First-principles data

Task: estimate the Boltzmann equation in r2SCAN+rVV10 result for ordered CdTe0.5S0.5 (space group I-42d) (temperature: 300).
Answer: Tr(κL)/3 at 300 K from DFT (r2SCAN) and the Boltzmann transport equation 3.78 W m⁻¹ K⁻¹, lattice contribution to the thermal conductivity along the least conducting axis at 300 K, calculated by solving the BTE with the r²SCAN functional 3.77 W m⁻¹ K⁻¹, ratio of largest to smallest principal lattice thermal conductivity at 300 K from the phonon Boltzmann equation at the r²SCAN level 1.01, mean ratio of phonon line width to phonon frequency at 300 K (DFT-BTE, r2SCAN) 1.90 % and wave-like tunneling fraction of the lattice thermal conductivity at 300 K from the Boltzmann transport equation with r2SCAN 2.49 %

Task: estimate the Boltzmann equation in r2SCAN result for half-Heusler hafnium nickel stannide (space group F-43m) (temperature: 300).
Answer: Tr(κL)/3 at 300 K from DFT (r2SCAN) and the Boltzmann transport equation 19.05 W m⁻¹ K⁻¹, lattice contribution to the thermal conductivity along the least conducting axis at 300 K, calculated by solving the BTE with the r²SCAN functional 19.05 W m⁻¹ K⁻¹, ratio of largest to smallest principal lattice thermal conductivity at 300 K from the phonon Boltzmann equation at the r²SCAN level 1.00, mean ratio of phonon line width to phonon frequency at 300 K (DFT-BTE, r2SCAN) 0.53 % and wave-like tunneling fraction of the lattice thermal conductivity at 300 K from the Boltzmann transport equation with r2SCAN 0.41 %
Measurements on HfNiSn (F-43m) find a thermal conductivity of 6.7 W/(m K) (half-Heusler, 298 K).

Task: estimate the Boltzmann equation in r2SCAN result for ScRhTe (space group F-43m) (temperature: 300).
Answer: Tr(κL)/3 at 300 K from DFT (r2SCAN) and the Boltzmann transport equation 13.13 W m⁻¹ K⁻¹, lattice contribution to the thermal conductivity along the least conducting axis at 300 K, calculated by solving the BTE with the r²SCAN functional 13.13 W m⁻¹ K⁻¹, ratio of largest to smallest principal lattice thermal conductivity at 300 K from the phonon Boltzmann equation at the r²SCAN level 1.00, mean ratio of phonon line width to phonon frequency at 300 K (DFT-BTE, r2SCAN) 0.49 % and wave-like tunneling fraction of the lattice thermal conductivity at 300 K from the Boltzmann transport equation with r2SCAN 0.26 %

Q: What does Boltzmann equation in r2SCAN give for NdMn4Si2 (space group P4_2/mnm) (temperature: 300) (remark: without scattering by electrons or spins; metallic, and in good metals electrons carry most of the heat; the lattice part leaves out scattering by electrons, so may be too high)?
A: The Tr(κL)/3 at 300 K from DFT (r2SCAN) and the Boltzmann transport equation is 8.06 W m⁻¹ K⁻¹, the lattice contribution to the thermal conductivity along the least conducting axis at 300 K, calculated by solving the BTE with the r²SCAN functional is 7.06 W m⁻¹ K⁻¹ and the ratio of largest to smallest principal lattice thermal conductivity at 300 K from the phonon Boltzmann equation at the r²SCAN level is 1.42.

Q: What does Boltzmann equation in r2SCAN give for CuPt2S4 (space group P2/m) (temperature: 300)?
A: The Tr(κL)/3 at 300 K from DFT (r2SCAN) and the Boltzmann transport equation is 10.20 W m⁻¹ K⁻¹, the lattice contribution to the thermal conductivity along the least conducting axis at 300 K, calculated by solving the BTE with the r²SCAN functional is 8.04 W m⁻¹ K⁻¹, the ratio of largest to smallest principal lattice thermal conductivity at 300 K from the phonon Boltzmann equation at the r²SCAN level is 1.46, the mean ratio of phonon line width to phonon frequency at 300 K (DFT-BTE, r2SCAN) is 1.10 % and the wave-like tunneling fraction of the lattice thermal conductivity at 300 K from the Boltzmann transport equation with r2SCAN is 2.00 %.